DFT results

RPBE//rev-vdW-DF2 gives AlH2I adsorbed on Al/Ir-terminated IrAl(110) (remark: the same calculation in rev-vdW-DF2 missed its lab check; a bond is so stretched that an adsorbate may be little more than its pieces) an adsorption energy, with more negative values meaning stronger binding of -3.12 eV and an E_f [reference phases: Al(s), HI(g), H2(g)] of -3.24 eV.
RPBE-D3//r2SCAN+rVV10 gives SiCl2 adsorbed on the amorphous SiO2 surface carrying 4.1 OH per square nanometre (undissociated, 0.69 molecules/nm²) (remark: the same calculation in r2SCAN+rVV10 missed its lab check; one small patch, and a learned potential made the glass; the surface is metastable, as it has a lower form; at best metastable, as a reacted form is lower in r2SCAN+rVV10) an E_ad (negative values indicate attraction to the surface) of -0.77 eV.
rev-vdW-DF2//r2SCAN+rVV10 gives SiH2(NMe2)2 adsorbed on bare Si(100), with buckled dimers (p(2×2)) (undissociated, 0.85 molecules/nm²) (remark: the same calculation in r2SCAN+rVV10 missed its lab check; partly dissociated, with a bond stretched by over 18%) an E_ad (negative values indicate attraction to the surface) of -2.47 eV.
RPBE-D3//r2SCAN+rVV10 predicts that InMe3 adsorbed on hydroxylated α-Al2O3(0001), with 15.3 bridging OH per nm² (undissociated, 0.73 molecules/nm²) (remark: not checked against measurements) has an E_ad (negative values indicate attraction to the surface) of -1.07 eV.
HSE06-D3//r2SCAN+rVV10 predicts that Si2Cl6 adsorbed on a free monolayer of MoS2, with one top S in 16 missing (coverage 0.72 per nm², intact) (remark: not checked against measurements) has an E_ad (negative values indicate attraction to the surface) of -0.88 eV.
rev-vdW-DF2 gives SiCl3F adsorbed on Si-terminated CoSi2(111) (remark: this method missed its lab check) an adsorption energy, with more negative values meaning stronger binding of -0.39 eV and a formation energy with HF(g), SiH4(g), HCl(g) and H2(g) as reference species of -4.02 eV.
r2SCAN+rVV10//rev-vdW-DF2 gives Ru(PF3)5 adsorbed on Ru(0001) precovered with 7.5 O per nm² (1.59 nm² cell) (remark: the same calculation in rev-vdW-DF2 missed its lab check on clean surfaces) an adsorption energy, with more negative values meaning stronger binding of -0.98 eV and a change in adsorption energy relative to the clean surface (positive = weaker binding) of -0.20 eV.
r2SCAN+rVV10//rev-vdW-DF2 gives C2H6(ads) on CoAl(110) with Al/Co termination (remark: the same calculation in rev-vdW-DF2 missed its lab check; the slab's lower magnetic state isn't used) an adsorption energy, with more negative values meaning stronger binding of -0.25 eV and an energy of formation from CH4(g) and H2(g) of 0.55 eV.
HSE06-D3//r2SCAN+rVV10 predicts that TiCl4 adsorption on fluorinated monoclinic HfO2(001), bridging F coverage 7.6 nm⁻² (undissociated, 0.95 molecules/nm²) (remark: not checked against measurements; one of several forms of this termination; the surface is metastable, as it has a lower form) has an E_ad (negative values indicate attraction to the surface) of -2.26 eV.
RPBE//rev-vdW-DF2 gives MoCl4 on Cl-precovered Mo(110) (8.0 Cl/nm²) (slab area 1.12 × 10⁻¹⁴ cm² per cell) (remark: the same calculation in rev-vdW-DF2 missed its lab check on clean surfaces; the layer rearranges into a higher form than its reference, and a lower one may exist; an adsorbed state may be short-lived) an adsorption energy, with more negative values meaning stronger binding of 2.38 eV.
rev-vdW-DF2//r2SCAN+rVV10 gives H2O adsorbate on OH/NH-terminated β-Si3N4(0001) (6.0 OH nm⁻², 6.0 NH nm⁻²) (undissociated, 0.67 molecules/nm²) (remark: not checked against measurements; the surface is metastable, as it has a lower form) an E_ad (negative values indicate attraction to the surface) of -0.57 eV.
RPBE-D3//r2SCAN+rVV10 predicts that WCl5 adsorbed on 4H-SiC(0001), with one H on each top Si atom (coverage 1.02 per nm², intact) (remark: not checked against measurements) has an E_ad (negative values indicate attraction to the surface) of -0.41 eV.
optB88-vdW//rev-vdW-DF2 gives CH3 adsorbed on the nitrogen-terminated (10-11) face of epsilon-phase TaN (remark: the same calculation in rev-vdW-DF2 missed its lab check) an adsorption energy, with more negative values meaning stronger binding of -2.77 eV and an energy of formation from CH4(g) and H2(g) of -0.36 eV.
r2SCAN+rVV10//rev-vdW-DF2 predicts that CH3Cl on Si-terminated Mo5Si3(110) (remark: the same calculation in rev-vdW-DF2 missed its lab check) has an adsorption energy, with more negative values meaning stronger binding of -0.53 eV and a formation energy referenced to gas-phase CH4, HCl and H2 of 0.41 eV.
rev-vdW-DF2//r2SCAN+rVV10 gives HfCl4 adsorbed on hydroxylated m-ZrO2(001), 7.5 bridging OH nm⁻² (undissociated, 0.93 molecules/nm²) (remark: not checked against measurements) an E_ad (negative values indicate attraction to the surface) of -2.29 eV.
vdW-DF2 predicts that C6H5NH2 adsorbed on bare Cu(111) (undissociated, 1.14 molecules/nm²) (remark: the same calculation in r2SCAN+rVV10 missed its lab check) has an E_ad (negative values indicate attraction to the surface) of -0.66 eV.